{"formula": "Hf3VCN3", "sg": "Amm2", "xc": "DFT (LDA)", "remark": "doubtful", "volume [Å³ per atom]": 11}
{"formula": "GeSi3C3Sn", "sg": "Pm", "case": "(010) in-plane biaxial strain of -2.4%", "xc": "DFT (LDA)", "density of states within about 0.2 eV of the Fermi level [states/eV per atom]": 0.049, "energy relative to the unstrained cell [meV/atom]": 16.54, "mean in-plane stress, positive in tension [GPa]": -8.428}
{"formula": "NbSi4C5", "sg": "I-4m2", "case": "-0.5% axial strain in the [001] direction", "xc": "GFN1-xTB (tight binding)", "density of states within about 0.2 eV of the Fermi level [states/eV per atom]": 0.463, "energy relative to the unstrained cell [meV/atom]": 0.230, "uniaxial stress, positive in tension [GPa]": -0.975}
{"formula": "In2Al2P3As", "sg": "R3m", "case": "(0001) in-plane biaxial strain of -3.6%", "xc": "DFT-PBE", "hole mass (harmonic mean over directions) [m_e]": 0.234, "energy relative to the unstrained cell [meV/atom]": 30.47, "mean in-plane stress, positive in tension [GPa]": -5.844}